amorphous La50Hf28Bi22 oxide by r²SCAN with HSE06's shift (remark: a learned potential made the glass) -> calculated band gap energy by the Tauc method 3.82 eV, refractive index at 633 nm 2.155
amorphous Te₄₉As₄₆Se₅ by r²SCAN with HSE06's shift (remark: a learned potential made the glass; this method failed a lab check: Tauc gap, between like materials) -> calculated band gap energy by the Tauc method 0.620 eV